An ordered monolayer of C6H6O (R-OH → RO* + ½ H2, R = phenyl) on (111) face of bare gold (grafting density 3.92 molecules/nm², 2 per simulation cell) was studied in rev-vdW-DF2 (remark: not checked against measurements; without the herringbone reconstruction), where its grafting energy per molecule from the vapour onto the ungrafted surface (favourable when negative) equals 0.42 eV, its SAM formation energy per area vs the unfunctionalized surface and gas-phase precursor (favorable when negative) equals 1.6 eV/nm² and its WF of the uncoated surface equals 5.49 eV.

the reaction H2* → 2 H* on Si-terminated tetragonal WSi2(112) precovered with 8.0 Cl per nm² (1.24 nm² cell) was studied in rev-vdW-DF2 (remark: the layer has a lower arrangement that the search missed; the surface itself rearranges; may include a further rebuilding of the surface; the saddle is mainly another motion than the bond's breaking), where its length of the breaking H-H bond at the TS equals 0.77 Å, its modulus of the imaginary harmonic frequency of the transition structure on a rigid slab equals 378 cm-1, its q_Bader(ads) at the TS equals -0.01 e and its ZPE correction to the forward barrier equals 0.04 eV.

A C atom (bonded to H, C and N; one of 2 alike) of intact adsorbed 1,3-dimethylimidazol-2-ylidene on amorphous SiO₂ bearing 4.1 fluorine atoms per square nanometer (θ = 0.69 nm⁻²) was studied in r2SCAN ΔSCF on r2SCAN+rVV10 geometries (remark: its lab check passed, but had no case like this; one small patch, and a learned potential made the glass; the surface is metastable, as it has a lower form), where its binding energy Eb of the carbon 1s level with respect to the vacuum level of the surface without adsorbates (calibrated to one measured line) equals 292.02 eV.

Within harmonic transition-state theory on optB88-vdW//rev-vdW-DF2, the reaction Al(CH₃)₂Cl₂* + RuCl₃* → Ru(CH₃)Cl₃* + Al(CH₃)Cl₂* on the Al/Ru-terminated RuAl(110) surface (remark: the same calculation in rev-vdW-DF2 missed its lab check on barriers; close to its periodic image, so may depend on the cell's size; only an estimate, as no saddle converged) is found to have a 300 °C reverse rate constant per site at unit coverages, log10(k/s⁻¹) of 3.6.

A Ta substitutional on Hf (Ta_Hf) in ordered Hf₀.₅Zr₀.₅O₂ [#7] (polar orthorhombic phase, Hf and Zr in alternate (001) planes, charge 0, spin 1/2, about C1 symmetry, nucleus: O with 1 Ta at 2.12 Å, 2 Zr at 2.15 to 2.25 Å and 1 Hf at 2.25 Å, 2.12 Å from the atom with the most spin) was studied in HSE06, where its isotropic ¹⁷O hyperfine constant A_iso equals 1.37 MHz, its axial component of the ¹⁷O hyperfine tensor, (A∥ − A_iso)/2 equals -3.56 MHz, its CQ(¹⁷O) equals 0.90 MHz, its asymmetry parameter η equals 0.72, its site spin magnetisation (Voronoi-cell integration) equals 0.040 electrons and its net p-electron spin within the atom's projector augmented-wave sphere equals 0.006 electrons.

The band of the symmetric Si-C stretch of CH3 bonded to Si (mixed with the symmetric Si-O stretch of O bonded to two Si; one mode per cell) at the reacting site after the step O-H* + SiMe3(NMe2) → O-SiMe3* + HNMe2 on Si(111) with a full monolayer of OH groups in on-top sites (1.2 nm² per periodic cell) was studied in r2SCAN+rVV10 (remark: an idealized termination; the product may have lower forms), where its vibrational frequency in the harmonic approximation equals 653 cm-1 and its ω_harm (D in place of H) equals 577 cm-1.

Within optB88-vdW//rev-vdW-DF2, adsorbed HI on Mo(321) with preadsorbed I at 5.4 atoms/nm² (slab cell with a surface area of 1.11 nm²) (remark: the same calculation in rev-vdW-DF2 missed its lab check on clean surfaces; it binds differently on the clean surface) is found to have an adsorption energy penalty vs. the clean surface (positive = weaker binding) of 0.64 eV.

An O atom (bonded to 3 In and 1 Zn; 3.14 Å from the defect) at interstitial H (charge -1; as H on metal; nearest metals In at 1.8 Å, In at 1.8 Å, In at 3.2 Å, In at 3.5 Å and In at 3.6 Å) in a-In-Zn-O (cation ratio In:Zn = 2:1) was studied in r2SCAN (remark: such values missed their lab check; a learned potential made the glass; usually not the lowest form at this charge; includes a lasting rearrangement of the glass; the sign means little, as η is near 1), where its ¹⁷O quadrupole coupling constant (C_Q) equals -1.70 MHz and its electric field gradient asymmetry parameter equals 1.

A Ga atom (with a share of the trapped electrons; neighbours O at 1.91, 1.92 and 1.93 Å; nearest metal Ga at 2.57 Å; 1.44 Å from the defect) at an O vacancy (charge 0; the missing O was bonded to 1 In and 2 Ga; nearest metals Ga at 1.4 Å, Ga at 1.5 Å, In at 3.3 Å, In at 3.4 Å and Ga at 3.5 Å) in amorphous oxide with a metal composition of In:Ga:Zn = 1:2:1 was studied in LAK ΔSCF on r2SCAN geometries (remark: not checked against measurements; a learned potential made the glass; includes a lasting rearrangement of the glass), where its Ga 2p XPS binding energy shift vs. the mean over Ga atoms in the defect-free film equals -0.23 eV.

Within DD-PBE0 on HSE06 geometries, Ag on Si's site in 4H-SiC [P63mc] (4H polytype, charge -1, spin 1, on the hexagonal site of Si, about C3v symmetry, nucleus: C with 4 Si at 1.87 to 1.89 Å, 2.91 Å from the atom with the most spin, mean of 6 alike) is found to have an A_iso(¹³C) of 6.97 MHz, a dipolar ¹³C hyperfine coupling constant T (A∥ = a_iso + 2T) of 2.24 MHz and a site spin magnetisation (Voronoi-cell integration) of 0.040 electrons.

A surface O atom (bonded to O and 5 La; 3.5 Å below the adsorbate-free surface's top heavy atom) beside reacted XeF2 (split into Xe (with no bond to the surface) and 2 × F (on La)) on hydroxylated hexagonal La2O3(0001), with 10.0 OH per nm² (coverage 0.83 per nm²) was studied in r2SCAN on r2SCAN+rVV10 geometries (remark: one of several forms of this termination; the surface is metastable, as it has a lower form; other products may be lower), where its net Bader charge of the oxygen atom in the ground state equals -0.78 e.

acid hydrolysis of the Si–O bond in the SiO₂ cluster model Si(OH)₂F-OSi(OH)₃ by aqueous H₃O⁺ (A-type (associative) path, +1 explicit H2O, 1 M etchant) was studied in DLPNO-CCSD(T)/CBS//B3LYP-D4 plus ωB97M-V/SMD solvation (remark: this method missed its lab check; with so few waters the separated reactants lie too high, so the etchant seems too reactive), where its G(reactant complex) − G(separated reactants) at 25 °C equals 28.2 kJ/mol, its Gibbs free energy of the first transition state (Si-O bond formation) relative to the separated reactants at 25 °C equals 64.7 kJ/mol, its free-energy difference at 25 °C (first intermediate, an adduct, minus separated reactants) equals 63.6 kJ/mol, its Gibbs free energy of the second transition state (H transfer) relative to the separated reactants at 25 °C equals 93.4 kJ/mol, its relative Gibbs energy of the adduct INT2 (25 °C, separated reactants as zero) equals 92.0 kJ/mol and its Gibbs energy ΔG of transition state 3 (hydrogen transfer step) with respect to infinitely separated reactants at 25 °C equals 95.2 kJ/mol.

A Co substitutional on In (Co_In) in cubic In₂O₃ (on In bonded to 6 O at 2.18 Å on average, magnetization 3 μB per cell at charge +1 and 4 μB per cell at charge 0, not the lowest-energy form at charge +1) was studied in HSE06 (remark: such barriers missed their lab check, and real ones can be far lower), where its Eb,n (classical, CC diagram, q = +1 before capture) equals 0.16 eV and its Marcus barrier height for electron trapping at the defect with charge +1 equals 0.37 eV.

Within binary-encounter-Bethe (BEB) theory on G0W0 levels//ωB97X-D3(BJ), gaseous SnCl4(PH3) (name: tetrachloro(phosphine)tin) (remark: not checked against measurements) is found to have an ionization rate constant Kiz for Maxwellian electrons at Te = 2 eV of 4.3e-16 m³/s, an ionization rate constant Kiz for Maxwellian electrons at Te = 3 eV of 4.2e-15 m³/s, an ionization rate constant Kiz for Maxwellian electrons at Te = 5 eV of 3e-14 m³/s and an ionization rate constant Kiz for Maxwellian electrons at Te = 10 eV of 1.6e-13 m³/s.

Within LAK on r2SCAN geometries, an O atom (bonded to 4 Zn; 3.95 Å from the defect) at interstitial H (charge +1; as a hydroxyl; nearest metals Zn at 2.3 Å, Zn at 2.4 Å, Zn at 2.6 Å, Zn at 2.7 Å and Zn at 2.8 Å) in a-In-Zn-O (cation ratio In:Zn = 1:5) (remark: such values missed their lab check; a learned potential made the glass; includes a lasting rearrangement of the glass) is found to have a ¹⁷O quadrupole coupling constant (C_Q) of -1.94 MHz.

Within r2SCAN-D4/SMD//B3LYP-D4, the Si-Si bond oxidation of SiH(OSiH₃)(SiH₃)-SiH₃ (cluster model of silicon's native oxide) by H₂O₂ with HCl in aqueous solution (one-step oxidation mechanism, with 3 additional explicit waters, etchant as a preformed complex at 1 M) (remark: this method missed its lab check) is found to have a G(reactant complex) − G(separated reactants) at 25 °C of 30.6 kJ/mol, a ΔG‡ relative to separated reactants for 2 Si-O bonds forming, Si-Si bond breaking, O-O bond breaking and 2 H transfers, 25 °C of 80.8 kJ/mol and a relative free energy of the product complex (PC) at 25 °C, with the sum of the isolated reactants set to zero of -488.3 kJ/mol.

A Ga atom (bonded to 4 O; 3.07 Å from the defect) at interstitial H (charge +1; as a hydroxyl; nearest metals Ga at 2.3 Å, Ga at 2.5 Å, Zn at 2.6 Å, Ga at 2.6 Å and Zn at 3.1 Å) in amorphous Ga-Zn oxide (Ga:Zn = 5:1) was studied in r2SCAN (remark: such values missed their lab check; a learned potential made the glass), where its quadrupole interaction constant C_Q of the ⁷¹Ga nucleus equals -20.1 MHz and its electric field gradient asymmetry parameter equals 0.23.

Within HSE06, Nb on Al's site in alpha-Al2O3 [R-3c] (charge +1, spin 1/2, about C1 symmetry, nucleus: O with 3 Al at 1.86 to 2.03 Å and 1 Nb at 2.09 Å, 2.09 Å from the atom with the most spin) is found to have an isotropic ¹⁷O hyperfine constant A_iso of -3.52 MHz, an axial component of the ¹⁷O hyperfine tensor, (A∥ − A_iso)/2 of -4.54 MHz, a CQ(¹⁷O) of 2.77 MHz, an asymmetry parameter η of 0.48, a site spin magnetisation (Voronoi-cell integration) of 0.038 electrons and a net p-electron spin within the atom's projector augmented-wave sphere of 0.012 electrons.

Within r2SCAN+rVV10, the band of the antisymmetric C-H stretch of CH3 bonded to Sn (6 modes per cell) at the reacting site before the step O-SnMe3* + H2O → O-SnMe2(OH)* + CH4 (earlier: SnMe4 binds at O-H and loses Me as CH4) on a-InGaZnO₄ terminated by OH at an areal density of 6.9 nm⁻² (1.2 nm² per periodic cell) (remark: such values missed their lab check in r2SCAN+rVV10; one small patch, and a learned potential made the glass) is found to have an intensity-weighted mean harmonic frequency of 3132 cm-1, a ν_anh (Morse estimate) of 3004 cm-1 and an ω_harm (D in place of H) of 2319 cm-1.

Within BEEF-vdW on rev-vdW-DF2 geometries, an ordered monolayer of the phosphonic acid C12H11O3P (R-PO(OH)2 → RPO3H* + H*, R = biphenyl-4-yl, H* on a surface anion) on bare AlN(10-10) surface (grafting density 4.32 molecules/nm², 2 per simulation cell) (remark: not checked against measurements; protons moved, so the layer isn't quite the equation's product; the molecules pull a cation off the surface, and may etch it) is found to have a grafting energy per molecule from the vapour onto the ungrafted surface (favourable when negative) of -5.65 eV.

Within r2SCAN, an O atom (bonded to 4 Zn; 3.01 Å from the defect) at an O vacancy holding one H (charge -1; as H on metal; the missing O was bonded to 2 In and 2 Zn; nearest metals Zn at 1.9 Å, In at 1.9 Å, Zn at 2.4 Å, In at 2.6 Å and Zn at 3.0 Å) in a-In-Zn-O (cation ratio In:Zn = 1:2) (remark: such values missed their lab check; a learned potential made the glass; it may ionize in a larger cell; metals trap two of the electrons, and in HSE06 such forms are almost never as stable as charge +1) is found to have a ¹⁷O quadrupole coupling constant (C_Q) of -3.75 MHz and an electric field gradient asymmetry parameter of 0.80.

Within rev-vdW-DF2, Co(acac)3 adsorbed on Co/Si-terminated CoSi(100) precovered with 14.1 Si per nm² (1.56 nm² cell, acac: acetylacetonate) (remark: this method missed its lab check on clean surfaces; the surface itself rearranges) is found to have an adsorption energy (negative values indicate binding) of -0.82 eV and an adsorption energy penalty vs. the clean surface (positive = weaker binding) of 1.34 eV.

Within PBE0-D3(BJ)//ωB97X-D3(BJ), the Al(CH₂)(CH₃)₂ + OH abstraction channel of the gas-phase O + Al(CH₃)₃ reaction (remark: the same calculation in ωB97M-V missed its lab check on activation energies; the saddle lies below the separated products) is found to have an activation enthalpy at 298 K relative to the separated reactants on the triplet surface of -120.3 kJ/mol.

Within PBEsol ΔSCF on r2SCAN+rVV10 geometries, an N atom (in C8H24HfN4; bonded to 2 C and Hf; one of 3 alike) of reacted Hf(NMe2)4 (turned into C8H24ClHfN4 (with Cl from the slab, on Si)) on chlorine-passivated Si₀.₅Ge₀.₅(100)-2×1 surface (one Cl on each dimer atom) (θ = 0.82 nm⁻²) (remark: not checked against measurements; one random arrangement of the alloy; other products may be lower) is found to have a N 1s ΔBE (ref.: N bound to 2 C and 1 Hf in gaseous Hf[N(CH3)2]4) of -0.20 eV.

Within PBEsol, randomly distributed Mg_Si substitutional defects in NiSi [#62] (concentration 24% on the silicon sublattice, 12.0 per 100 sites overall) (remark: a cell changed shape, which a film might not allow) is found to have a density of 5.75 g/cm3 and a volume change relative to the perfect crystal with the same number of lattice sites (uncertainty at least 0.5 percentage points) of 4.7 %.

The etch reaction MnCl2(s) + 2 H(Me2amd)(g) → Mn(Me2amd)2(g) + 2 HCl(g) (Me2amd = N,N'-dimethylacetamidinate) of bulk MnCl₂ crystal [R-3m] was studied in HSE06-D3(BJ)//r2SCAN+rVV10 (remark: only r2SCAN+rVV10 has a lab check's verdict), where its overall reaction energy per atom removed equals 3.49 eV.

a single Pt adatom on bare NiAl(110) was studied in r2SCAN+rVV10, where its nearest-neighbour distance to Ni at the preferred adsorption site equals 2.43 Å, its adsorption height at the most stable site, measured from the clean surface's topmost atom equals 1.54 Å, its Bader charge at the lowest-energy site equals -1.25 e and its magnitude of the Hirshfeld atomic spin population N↑ − N↓ of the adatom at the minimum-energy site equals 0.00 μ_B.

An O atom (bonded to 2 In and 2 Ga; to 1 In and 2 Ga without the defect; 3.98 Å from the defect) at an O vacancy (charge +2; the missing O was bonded to 1 In and 2 Ga; nearest metals In at 1.9 Å, Ga at 2.2 Å, Ga at 2.7 Å, Ga at 3.4 Å and Ga at 3.5 Å) in amorphous oxide with a metal composition of In:Ga:Zn = 3:2:1 was studied in r2SCAN (remark: not checked against measurements; a learned potential made the glass; includes a lasting rearrangement of the glass; without the cell's charged background, about 0.2 eV higher per unit of positive charge; with the core hole its sign may differ), where its initial-state O 1s core-level shift (CLS) from the mean O binding energy in the defect-free film equals -0.02 eV and its initial-state oxygen 1s core-electron binding energy minus that of the same atom without the defect equals 0.48 eV.

Within HSE06, a Hf substitutional on Zr next to a Ta substitutional on Zr (Hf_Zr–Ta_Zr) in monoclinic ZrO₂ [#14] (charge 0, spin 1/2, about C1 symmetry, nucleus: Zr with 7 O at 2.05 to 2.29 Å, 3.44 Å from the atom with the most spin) (remark: not checked against measurements) is found to have a ⁹¹Zr quadrupole coupling constant CQ of -22.5 MHz and an asymmetry parameter η of 0.13.

A Sn substitutional on Hf next to a Ta substitutional on Hf (Sn_Hf–Ta_Hf) in monoclinic HfO₂ [#14] (total magnetization (μB): 1 for q = -2, 2 for q = -3) was studied in r2SCAN (remark: the pair isn't bound at some charges; one charge would lose its carrier to a band; from an extrapolated curve; such values missed their lab check), where its energy released on relaxing charge state -3 from the equilibrium geometry of charge state -2 to its own equals 0.64 eV and its Huang–Rhys factor S for relaxation in charge state -3 from the geometry of charge state -2 equals 14.

Within r2SCAN+rVV10 on rev-vdW-DF2 geometries, an ordered monolayer of the carboxylic acid C7H5F9O2 (R-COOH → RCOO* + H*, R = 1H,1H,2H,2H-perfluorohexyl, H* on a surface anion) on bare rutile SnO2(110) (3.11 molecules per nm², 2 per cell) (remark: not checked against measurements; sensitive to the slab's thickness) is found to have a grafting energy per molecule from the vapour onto the ungrafted surface (favourable when negative) of -3.15 eV.

Within ωB97M-V/SMD//B3LYP-D4 with 12 explicit outer waters and a learned potential's vibrations, the aqueous conversion of [Cu(C2H4NO2)(H2O)] (T-shaped, singlet, ligand bound by 1 O on N and 1 carbonyl O, protonated at amide N) to [Cu(C2H4NO2)(H2O)] (linear, singlet, ligand bound by 1 amide N, protonated at O on N) (ligand, in any protonation state: acetohydroxamate) (remark: not checked against measurements; unsure by about 10 kJ/mol) is found to have a standard Gibbs energy change at 25 °C of 14.0 kJ/mol.